Simulation summary

Al at the metal/ceramic-type coincidence boundary joining Cu(111) to the Si-terminated (111) face of 3C-SiC, one solute atom per 0.72 nm², with SiC strained -1.4% and -1.4% to fit a 13:9 surface-cell match at 13.9° rotation | DFT (PBEsol) (remark: the same calculation in r2SCAN missed its lab check; an idealized interface, with no sites tried inside the SiC; the conductor would break within itself first) | Rice-Wang change in the work of separation per solute atom (negative if embrittling) (solute on the Cu fracture surface) -0.21 eV